Crystal & Space group & Functional & Result \\
\hline
Ir$_{4}$EuSi$_{2}$ & Cmmm & r2SCAN & formation energy per atom -0.66 eV/atom \\
cristobalite-type BPO4 & I-4 & GW (G0W0 from r2SCAN) & calculated band-gap energy 11.27 eV \\
N$_{5}$S$_{5}$Cl & C2/c & r2SCAN+D4 & V/N 18.3 Å³ per atom \\
Zn$_{3}$Y$_{2}$N$_{4}$ & P3m1 & r2SCAN & net spin moment 0.00 μ_B/atom \\